Q: What does LDA give for a neutral C-site vacancy (V_C) in orthorhombic Ca₂Ni₂GaC (space group Immm) (supercell size: 24 atoms)?
A: The density of states within about 0.4 eV of the Fermi level is 0.496 states/eV per atom.

Task: estimate the PET-OMat-S (machine-learned potential) result for hexagonal FeCoSi (space group P6̄2m) (remark: without LO-TO splitting).
Answer: highest zone-center phonon frequency 488 cm⁻¹

Q: What does HSEsol give for the (100) surface of KCuO2 (space group Cmcm) (6.7 Å film)?
A: The calculated smallest direct gap is 2.463 eV.

Task: estimate the BLYP result for a Sb dopant on a Sn site (Sb_Sn) in monoclinic Pd₆SnBi₂ (space group Cm) (1 out of 4).
Answer: density of states within about 0.4 eV of the Fermi level 0.394 states/eV per atom

Task: estimate the HSE06 result for monoclinic MgLi₂SiSe₃S (space group Cm).
Answer: calculated band gap 3.47 eV

Task: estimate the HSE12s result for tetragonal BaPdGeSi₂ (space group I4mm).
Answer: density of states within about 0.2 eV of the Fermi level 0.317 states/eV per atom

Task: estimate the r2SCAN result for a neutral Ni-site vacancy (V_Ni) (site 2 of 3) in tetragonal Fe₄PtNi₃ (space group P4/mmm) (supercell size: 32 atoms).
Answer: density of states within about 0.4 eV of the Fermi level 0.624 states/eV per atom, spin polarisation near the Fermi level -55.80 %, net spin moment of the cell 56.62 μB and largest spin moment on one atom 3.091 μB

Q: What does EV93 give for orthorhombic Sc₂S₂Te (space group Immm)?
A: The calculated band gap is 1.09 eV.

Task: estimate the HSE06 result for the (110) surface of triclinic Gd₃CuO₆ (space group P1̄) (8.8-Å-thick slab).
Answer: ionization potential 6.48 eV

Q: What does r2SCAN give for an O dopant on a F site (O_F) (site 3 of 6) in a sheet of Nb₂AgF₁₂ (1 out of 24)?
A: The substitution energy is 2.97 eV.

Task: estimate the r2SCAN result for the (110) surface of cubic CsVCl₆ (space group F4̄3m) (17.7-Å-thick slab).
Answer: calculated band gap 1.04 eV

Task: estimate the r2SCAN+rVV10 result for a neutral Zn vacancy (4-fold site) in Sr2Pd4Zn3Al (space group P-4m2) (30-atom cell).
Answer: density of states within about 0.4 eV of the Fermi level 0.344 states/eV per atom